First-principles data

| Crystal | System | Theory | Hf–F distance (bond broken in the reaction) [angstrom] | Hf-F Mayer bond order (bond broken by the reaction) | Al–C distance (bond broken in the reaction) [angstrom] | Al-C Mayer bond order (bond broken by the reaction) | r(Hf–C) for the bond made in the reaction [angstrom] | Mayer bond order for the hafnium–carbon bond established in the course of the reaction |
|---|---|---|---|---|---|---|---|---|
| product complex for the gas-phase ligand-exchange reaction Hf(CH<sub>3</sub>)F<sub>3</sub> + Al(CH<sub>3</sub>)<sub>3</sub> → Hf(CH<sub>3</sub>)<sub>2</sub>F<sub>2</sub> + Al(CH<sub>3</sub>)<sub>2</sub>F | singlet | ωB97X-D3(BJ) | 2.15 | 0.42 | 4.41 | 0.00 | 2.20 | 1.07 |